* amorphous SiO2 surface bearing 4.1 OH groups per nm², MoO2Cl2 adsorbed on a full inhibitor layer of trimethoxy(propyl)silane (bound by Si(nPr)(OMe)3 + H* → SiC5H13O2* + CH4O; 2.8 per nm²), less one molecule per cell,, simulation cell cross-section 1.45 nm²: optB88-vdW//r2SCAN+rVV10 (remark: not checked against measurements; one patch of a glass that a learned potential made; the slab has a lower form) molecular adsorption energy (negative if bound) -0.93 eV